Y<sub>11</sub>Ni<sub>4</sub>In<sub>9</sub> (Cmmm); r²SCAN; ΔE<sub>f</sub>: -0.61 eV per atom
Y2CoVN4 (P-1); r²SCAN; calculated density: 6.02 g/cc; formation energy ΔE<sub>cp</sub> relative to the most competing phases: 62 meV atom⁻¹; E<sub>coh</sub> per atom: 5.87 eV per atom
Ni5Pd2Cu (P4/mmm), (104) surface; GGA-PBEsol; surface formation energy: 1.92 J/m^2
TaCo<sub>2</sub>As<sub>3</sub> (P-6); r²SCAN+rVV10; calculated density: 9.51 g/cc; formation energy ΔE<sub>cp</sub> relative to the most competing phases: 175 meV atom⁻¹; E<sub>coh</sub> per atom: 4.80 eV per atom; total DOS at the Fermi energy: 0.50 per eV per atom